First-principles data

When interstitial H (charge -1) in amorphous oxide of In and Ga in the atomic ratio 3:1 is calculated with r2SCAN (remark: not checked against measurements; a learned potential made the glass; with the core hole its sign may differ; some sites may ionize in a larger cell; some sites aren't minima in HSE06; some sites include a lasting rearrangement of the glass; most sites probably have a lower form), the scatter (1σ) of the initial-state O 1s binding-energy shift among 34 sites, each averaged over the O within 4 Å of the defect, relative to the same atoms without it is 0.08 eV.